DFT results

1. amorphous InGaZnO4, In atom (bonded to 5 O; 3.78 Å from the defect) at interstitial H (charge -1; as H on metal; nearest metals In at 1.9 Å, In at 2.0 Å, Zn at 3.3 Å, Zn at 3.3 Å and Ga at 3.3 Å): LAK on r2SCAN geometries (remark: such values missed their lab check, which had only other elements; a learned potential made the glass; usually not the lowest form at this charge) ¹¹⁵In NMR quadrupolar coupling parameter C_Q -302 MHz
2. am-SiO$_{2}$ with a surface concentration of 4.1 Si-CH$_{3}$ moieties per nm², surface Si atom (bonded to 2 O and C, and to I of the adsorbate; 1.8 Å below the adsorbate-free surface's top heavy atom) beside reacted HfI4 (split into HfI3 (on O) and I (on Si)), surface concentration Γ = 0.69 nm⁻²: HSE06 ΔSCF on r2SCAN+rVV10 geometries (remark: its lab check passed, but had no case like this; one small patch, and a learned potential made the glass; other products may be lower) binding energy E$_{b}$ of the silicon 2p3/2 level with respect to the vacuum level of the surface without adsorbates (calibrated to one measured line) 107.23 eV, Si 2p3/2 chemical shift referenced to the substrate's own Si 2p3/2 line -0.88 eV